Calculated properties

Within r²SCAN, CsCl-type AgLa is found to have a second-order elastic constant C66 of 22.0 GPa.
body-centered cubic K was studied in r²SCAN, where its second-order elastic constant C66 equals 2.5 GPa.
chalcopyrite AlCuS2 was studied in r²SCAN, where its second-order elastic constant C66 equals 52.7 GPa.
CaGeO3 perovskite [Pnma] was studied in r²SCAN, where its second-order elastic constant C66 equals 146 GPa.
MnV2O4 [Fd-3m] was studied in r²SCAN, where its second-order elastic constant C66 equals 66.8 GPa.